{"formula": "ordered K0.5Na0.5TaO3", "sg": "Amm2, no. 38", "case": "neutral vacancy on the oxygen sublattice (V_O) (2-fold site), 40-atom cell, from the pure elements", "xc": "r2SCAN+D3(BJ)-ATM", "formation energy [eV]": 6.34}
{"formula": "Ga8PAs6Sb", "sg": "Pm", "case": "neutral P-on-Ga antisite (site 7 of 8), 32-atom cell, from the pure elements", "xc": "GGA-PBEsol", "remark": "doubtful", "formation energy [eV]": 2.03}
{"formula": "YNb3Fe8", "sg": "P3m1, no. 156", "case": "neutral vacancy on the niobium sublattice (V_Nb) (next to 12 Fe, 1 Nb and 3 Y), 36-atom cell, from the pure elements", "xc": "GGA-PBEsol", "formation energy [eV]": 1.11}
{"formula": "Hf2Zr2MoC5", "sg": "R3m, no. 160", "case": "neutral vacancy on the zirconium sublattice (V_Zr) (site 2 of 2), 30-atom cell, from the pure elements", "xc": "r2SCAN+D3(BJ)-ATM", "formation energy [eV]": 9.54}
{"formula": "Ti2NbCN2", "sg": "I4/mmm", "case": "neutral Ti vacancy, 30-atom cell, from the pure elements", "xc": "r2SCAN+rVV10", "formation energy [eV]": 3.49}
{"formula": "V2NbTa2C5", "sg": "R3m, no. 160", "case": "neutral vacancy on the vanadium sublattice (v_V) (site 1 of 2), 40-atom cell, from the pure elements", "xc": "HSE", "remark": "doubtful: it includes the strain energy of another functional's geometry", "formation energy [eV]": 4.91}
{"formula": "Ni2AuGa", "sg": "P4/mmm, no. 123", "case": "neutral antisite gold on the nickel sublattice (Au_Ni), 32-atom cell, from the pure elements", "xc": "r2SCAN+rVV10", "formation energy [eV]": 0.54}
{"formula": "Sn4PtSe10", "sg": "P-3m1, no. 164", "case": "neutral vacancy on the tin sublattice (V_Sn) (site 2 of 2), 45-atom cell, from the pure elements", "xc": "rev-vdW-DF2", "remark": "doubtful: it includes the strain energy of another functional's geometry", "formation energy [eV]": 4.27}
{"formula": "MgLa2YO", "sg": "P4/mmm, no. 123", "case": "neutral antisite yttrium on the magnesium sublattice (Y_Mg), 40-atom cell, from the pure elements", "xc": "r2SCAN+SOC", "formation energy [eV]": 0.45}
{"formula": "YRh2GaSi", "sg": "P4/nmm", "case": "neutral Ga interstitial, 30-atom cell, from the pure elements", "xc": "r2SCAN+SOC", "remark": "doubtful: it includes the strain energy of another functional's geometry", "formation energy [eV]": 2.43}
{"formula": "YRu2Zn2C", "sg": "P4/mmm, no. 123", "case": "neutral zinc self-interstitial (Zn_i), 24-atom cell, from the pure elements", "xc": "HSE", "remark": "doubtful: it includes the strain energy of another functional's geometry", "formation energy [eV]": 2.71}
{"formula": "Ba6PdAu2Ag", "sg": "R3, no. 146", "case": "neutral antisite silver on the gold sublattice (Ag_Au) (next to 6 Ba and 1 Pd), 30-atom cell, from the pure elements", "xc": "BEEF-vdW", "remark": "doubtful: it includes the strain energy of another functional's geometry", "formation energy [eV]": 1.12}
{"formula": "Lu2O2S", "sg": "P-3m1", "case": "neutral S vacancy, 30-atom cell, from the pure elements", "xc": "MACE-MPA-0 (machine-learned potential)", "formation energy [eV]": 3.62}
{"formula": "Ag5BiTe6", "sg": "C2/m, no. 12", "case": "neutral antisite bismuth on the tellurium sublattice (Bi_Te) (site 2 of 2), 36-atom cell, from the pure elements", "xc": "r²SCAN", "remark": "doubtful: the cells may differ in a second way, such as a distortion that only some of them made, so their differences needn't come from the stated change", "formation energy [eV]": 0.44}
{"formula": "Rh2Pt", "sg": "P-3m1, no. 164", "case": "neutral antisite platinum on the rhodium sublattice (Pt_Rh), 27-atom cell, Pt-rich", "xc": "HSE", "remark": "doubtful: it includes the strain energy of another functional's geometry", "formation energy [eV]": -0.05}
{"formula": "ordered Si0.5Ge0.125Sn0.375", "sg": "Pmm2, no. 25", "case": "neutral antisite silicon on the tin sublattice (Si_Sn) (next to 1 Ge, 2 Si and 1 Sn), 32-atom cell, from the pure elements", "xc": "optB88-vdW", "remark": "doubtful: it includes the strain energy of another functional's geometry", "formation energy [eV]": -0.28}
{"formula": "Ga4Al2N5P", "sg": "Cm", "case": "neutral N vacancy (site 4 of 5), 36-atom cell, from the pure elements", "xc": "r²SCAN", "formation energy [eV]": 4.33}
{"formula": "ordered Ge0.4Si0.6C", "sg": "Imm2, no. 44", "case": "neutral vacancy on the silicon sublattice (V_Si) (site 1 of 3), 50-atom cell, from the pure elements", "xc": "HSE", "remark": "doubtful: it includes the strain energy of another functional's geometry", "formation energy [eV]": 7.23}
{"formula": "Hf2IrAl3", "sg": "R-3m", "case": "neutral Al-on-Hf antisite, 24-atom cell, from the pure elements", "xc": "GGA-PBEsol", "formation energy [eV]": 1.20}
{"formula": "La4Pt", "sg": "I4/m", "case": "neutral La interstitial, 25-atom cell, Pt-rich", "xc": "GGA-PBEsol", "formation energy [eV]": 1.12}
{"formula": "CaLa2CBi", "sg": "P4/mmm, no. 123", "case": "neutral vacancy on the bismuth sublattice (V_Bi), 30-atom cell, from the pure elements", "xc": "HSE", "remark": "doubtful: it includes the strain energy of another functional's geometry", "formation energy [eV]": 4.29}
{"formula": "HgTeSe2", "sg": "C2/m, no. 12", "case": "neutral vacancy on the tellurium sublattice (V_Te), 36-atom cell, from the pure elements", "xc": "HSE06+D3(BJ)", "remark": "doubtful: it includes the strain energy of another functional's geometry", "formation energy [eV]": 1.84}
{"formula": "MgIn2VO6", "sg": "R3, no. 146", "case": "neutral antisite magnesium on the indium sublattice (Mg_In) (site 2 of 2), 40-atom cell, from the pure elements", "xc": "r²SCAN", "remark": "doubtful: the run may have ended in a false, metastable or unconverged electronic or spin state", "formation energy [eV]": -2.76}
{"formula": "Hg7Se2Te5", "sg": "Cm, no. 8", "case": "neutral antisite mercury on the tellurium sublattice (Hg_Te) (site 4 of 5), 42-atom cell, from the pure elements", "xc": "r²SCAN", "remark": "doubtful", "formation energy [eV]": 1.71}
{"formula": "Ti4Pt3", "sg": "R-3, no. 148", "case": "neutral vacancy on the titanium sublattice (V_Ti) (site 2 of 3), 28-atom cell, Ti-rich", "xc": "r2SCAN+SOC", "remark": "doubtful: it includes the strain energy of another functional's geometry", "formation energy [eV]": 1.56}
{"formula": "Mo3ReS6Se2", "sg": "Pmm2", "case": "neutral Se interstitial, 24-atom cell, from the pure elements", "xc": "MACE-MPA-0 (machine-learned potential)", "remark": "doubtful: it includes the strain energy of another functional's geometry", "formation energy [eV]": 2.96}
{"formula": "PtPd8", "sg": "I4/mmm, no. 139", "case": "neutral oxygen interstitial defect (O_i), 27-atom cell, Pd-rich", "xc": "GGA-PBEsol", "formation energy [eV]": 1.26}
{"formula": "NiAg2Al3", "sg": "P-6m2, no. 187", "case": "neutral vacancy on the aluminum sublattice (V_Al) (3-fold site), 24-atom cell, from the pure elements", "xc": "rSCAN", "remark": "doubtful: it includes the strain energy of another functional's geometry", "formation energy [eV]": 1.60}
{"formula": "IrIn3", "sg": "Cmcm, no. 63", "case": "neutral vacancy on the indium sublattice (V_In) (12-fold site), 24-atom cell, In-rich", "xc": "r2SCAN+SOC", "formation energy [eV]": 1.25}
{"formula": "TaVB3", "sg": "Cmcm, no. 63", "case": "neutral antisite boron on the vanadium sublattice (B_V), 50-atom cell, from the pure elements", "xc": "PET-MAD-S 1.6 (machine-learned potential)", "formation energy [eV]": 5.05}
{"formula": "PtPd", "sg": "P-6m2, no. 187", "case": "neutral vacancy on the palladium sublattice (V_Pd), 36-atom cell, Pt-rich", "xc": "optPBE-vdW", "remark": "doubtful: it includes the strain energy of another functional's geometry", "formation energy [eV]": 0.52}
{"formula": "Ba2LiOsO6", "sg": "Fm-3m", "case": "neutral Li vacancy, 40-atom cell, from the pure elements", "xc": "TM", "remark": "doubtful: it includes the strain energy of another functional's geometry", "formation energy [eV]": 3.70}